First-principles data

Calculations on Cs3PO4 (#121) with r2SCAN meta-GGA yield a D_calc of 4.47 g/cc, a decomposition energy ΔEd (compound minus competing phases) of 75 meV per atom and a cohesive energy Ec of 4.37 eV/atom.